Calculated properties

amorphous In-Ga oxide (In:Ga = 3:1), In atom (bonded to 4 O at 2.05 to 2.15 Å), defect-free, quenched sample 8 by HSE06 on r²SCAN geometries (remark: such values missed their lab check, which had only other elements; a learned potential made the glass) → ¹¹⁵In NQCC (C_Q) 232 MHz
a-InGaZnO (In:Ga:Zn = 4:1:1), In atom (bonded to 5 O at 2.06 to 2.30 Å), no defects, quench #6 by DFT-r2SCAN (remark: such values missed their lab check, which had only other elements; a learned potential made the glass) → ¹¹⁵In NQCC (C_Q) -291 MHz, quadrupolar asymmetry parameter ηQ 0.23
amorphous In-Ga-Zn oxide (In:Ga:Zn = 1:3:2), In atom (neighbours O at 2.03, 2.14, 2.16, 2.23 and 2.24 Å; nearest metal Ga at 2.95 Å; 2.18 Å from the defect) at an O vacancy (charge +2; the missing O was bonded to 2 In and 1 Ga; nearest metals In at 2.2 Å, Ga at 2.8 Å, In at 3.0 Å, Zn at 3.2 Å and Ga at 3.3 Å) by LAK on r²SCAN geometries (remark: such values missed their lab check, which had only other elements; a learned potential made the glass) → ¹¹⁵In NQCC (C_Q) 371 MHz, quadrupolar asymmetry parameter ηQ 0.72
amorphous In-Zn oxide (In:Zn = 5:1), In atom (bonded to 4 O; 3.63 Å from the defect) at an O vacancy (charge 0; the missing O was bonded to 3 In; nearest metals In at 1.8 Å, In at 1.9 Å, In at 2.2 Å, Zn at 3.4 Å and Zn at 3.5 Å) by LAK on r²SCAN geometries (remark: such values missed their lab check, which had only other elements; a learned potential made the glass; it may ionize in a larger cell; includes a lasting rearrangement of the glass) → ¹¹⁵In NQCC (C_Q) 265 MHz
amorphous In2O3 (a-In2O3), In atom (bonded to 4 O at 2.04 to 2.10 Å), no defects, quench #5 by HSE06 on r²SCAN geometries (remark: such values missed their lab check, which had only other elements; a learned potential made the glass) → ¹¹⁵In NQCC (C_Q) 266 MHz
a-InGaZnO (In:Ga:Zn = 3:2:1), In atom (bonded to 6 O; 3.21 Å from the defect) at an O vacancy holding two H (charge 0; as two H on metals; the missing O was bonded to 2 In and 1 Ga; nearest metals Ga at 2.0 Å, In at 2.0 Å, In at 2.2 Å, Ga at 3.2 Å and Ga at 3.4 Å) by HSE06 on r²SCAN geometries (remark: such values missed their lab check, which had only other elements; a learned potential made the glass) → ¹¹⁵In NQCC (C_Q) -245 MHz
amorphous In-Ga-Zn oxide (In:Ga:Zn = 10:1:1), In atom (bonded to 6 O; 2.67 Å from the defect) at interstitial H (charge -1; as a hydroxyl; nearest metals In at 2.7 Å, In at 2.8 Å, Zn at 2.9 Å, In at 3.2 Å and In at 3.3 Å) by LAK on r²SCAN geometries (remark: such values missed their lab check, which had only other elements; a learned potential made the glass; it may ionize in a larger cell; metals trap two of the electrons, and in HSE06 such forms are almost never as stable as charge +1) → ¹¹⁵In NQCC (C_Q) 182 MHz
amorphous In-Ga-Zn oxide (In:Ga:Zn = 1:2:1), In atom (bonded to 6 O at 2.11 to 2.27 Å), defect-free, quenched sample 7 by DFT-r2SCAN (remark: such values missed their lab check, which had only other elements; a learned potential made the glass) → ¹¹⁵In NQCC (C_Q) -124 MHz, quadrupolar asymmetry parameter ηQ 0.43
a-InGaZnO (In:Ga:Zn = 2:1:3), In atom (with a share of the trapped electrons; neighbours O at 2.07 and 2.07 Å; nearest metal Zn at 2.67 Å; 3.11 Å from the defect) at interstitial H (charge -1; as a hydroxyl; nearest metals Ga at 2.3 Å, In at 2.7 Å, Zn at 2.7 Å, In at 2.9 Å and In at 3.0 Å) by LAK on r²SCAN geometries (remark: such values missed their lab check, which had only other elements; a learned potential made the glass; the structure isn't a minimum in HSE06; it may ionize in a larger cell; metals trap two of the electrons, and in HSE06 such forms are almost never as stable as charge +1) → ¹¹⁵In NQCC (C_Q) 550 MHz, quadrupolar asymmetry parameter ηQ 0.61
amorphous InZnO_x (In/Zn = 1/2), In atom (bonded to 5 O; 3.20 Å from the defect) at an O vacancy holding one H (charge +1; as H on metal; the missing O was bonded to 5 Zn; nearest metals Zn at 1.9 Å, Zn at 2.0 Å, Zn at 2.1 Å, Zn at 2.4 Å and Zn at 2.5 Å) by DFT-r2SCAN (remark: such values missed their lab check, which had only other elements; a learned potential made the glass) → ¹¹⁵In NQCC (C_Q) -164 MHz, quadrupolar asymmetry parameter ηQ 0.64
amorphous In-Ga oxide (In:Ga = 1:1), In atom (bonded to 6 O; 3.22 Å from the defect) at interstitial H (charge +1; as a hydroxyl; nearest metals Ga at 2.4 Å, Ga at 2.5 Å, Ga at 2.5 Å, Ga at 2.6 Å and In at 3.2 Å) by DFT-r2SCAN (remark: such values missed their lab check, which had only other elements; a learned potential made the glass) → ¹¹⁵In NQCC (C_Q) -50 MHz, quadrupolar asymmetry parameter ηQ 0.65
amorphous InGaO_x (In/Ga = 2/1), In atom (bonded to 6 O; 2.57 Å from the defect) at interstitial H (charge +1; as a hydroxyl; nearest metals In at 2.3 Å, In at 2.6 Å, In at 2.7 Å, In at 2.7 Å and Ga at 3.0 Å) by DFT-r2SCAN (remark: such values missed their lab check, which had only other elements; a learned potential made the glass) → ¹¹⁵In NQCC (C_Q) 223 MHz, quadrupolar asymmetry parameter ηQ 0.84